Formula; Symmetry; Case; Functional; Remark; Surface energy per unit area [J/m^2]
AuAgCuIn(112̄0) surface; P3m1; 8.9 Å slab; SevenNet-0 (machine-learned potential); -; 0.46
CsTiTe2; C2/c; (001) surface, 8.8 Å film; r2SCAN; -; 0.49
V₄Pd(010) surface; Fmmm; 4.2 Å slab; r2SCAN; -; 2.37
FrNa₂AsS₄(100) surface; I4̄2m; 7.2 Å slab; r2SCAN; -; 0.25
AuSn3Sb; P21/c; (010) surface, 6.7 Å film; PET-OMat-S (machine-learned potential); -; 0.25
Nb₈Mo(110) surface; I4/mmm; 13.8 Å slab; PBEsol; -; 2.36
Ta3MnRu2; P4/mmm; (110) surface, 6.4 Å film; r²SCAN+rVV10; -; 3.01
TaNbW2; P4/mmm; (110) surface, 4.5 Å film; r2SCAN; -; 3.02
YAuAgAl; F-43m; (110) surface, 9.5 Å film; r2SCAN; -; 0.94
YAu₂Ga₂(100) surface; P4/nmm; 10.6 Å slab; r²SCAN+SOC; doubtful: it includes the strain energy of another functional's geometry; 1.18
Ba₄SbTe₂Br(100) surface; I4/mmm; 10.3 Å slab; MACE-MPA-0 (machine-learned potential); -; 0.24
YPd₂Si₂(100) surface; I4/mmm; 10.2 Å slab; r2SCAN; -; 1.68
distrontium diphosphate(110) surface; C2/m; 11.4 Å slab; vdW-DF-C09; doubtful: it includes the strain energy of another functional's geometry; 0.65
Au₂Cu₁₃(100) surface; P1̄; 10.7 Å slab; PET-OMAD-S (machine-learned potential); -; 1.86
BaCF(010) surface; C2/m; 4.3 Å slab; r2SCAN; -; 0.51
Pd₂CuAl(100) surface; I4/mmm; 8.0 Å slab; vdW-DF2; doubtful: it includes the strain energy of another functional's geometry; 1.12
GaAlAsSb; Cm; (010) surface, 13.3 Å film; HSE03; doubtful: it includes the strain energy of another functional's geometry; 0.43
TaNb₂Mo₅(100) surface; I4/mmm; 9.0 Å slab; HSE06; doubtful: it includes the strain energy of another functional's geometry; 3.00
LaPTe(010) surface; Pnma; 4.0 Å slab; r²SCAN+D4; -; 0.66
NiAgCu₂Al₆(010) surface; Cm; 8.2 Å slab; LDA; doubtful: it includes the strain energy of another functional's geometry; 1.47
CaCo₂Si₂(100) surface; I4/mmm; 11.5 Å slab; PBEsol; -; 2.03
Mn₂CoZn(110) surface; P4mm; 4.0 Å slab; r2SCAN; doubtful: it includes the strain energy of another functional's geometry; 1.32
Al₂Ge₂O₇(010) surface; P2₁/c; 14.4 Å slab; LDA; doubtful: it includes the strain energy of another functional's geometry; 1.24
B3NPAs; Cm; (010) surface, 4.4 Å film; PET-MAD-S 1.6 (machine-learned potential); -; 0.81
Rb₂AgRhCl₆(101̄0) surface; P3̄m1; 12.0 Å slab; LDA; doubtful: it includes the strain energy of another functional's geometry; 0.19
TaW₃Si₈(001) surface; C2/m; 7.9 Å slab; r2SCAN; -; 2.41
KTiPSe5; C2/m; (001) surface, 13.1 Å film; PBEsol; -; 0.06
Fr2NbBr6; Fm-3m; (110) surface, 11.4 Å film; PBEsol; -; 0.10
Ti₄SiC₂Sb(112̄0) surface; P6̄m2; 4.7 Å slab; r2SCAN; -; 2.01
Ti₄MoCo₃(110) surface; P4/mmm; 6.4 Å slab; r2SCAN; -; 2.21
YbAu₂Si₂(100) surface; I4/mmm; 6.4 Å slab; HSE03; doubtful: it includes the strain energy of another functional's geometry; 1.04
Co3CuAl2; P4mm; (110) surface, 7.9 Å film; r2SCAN; -; 1.77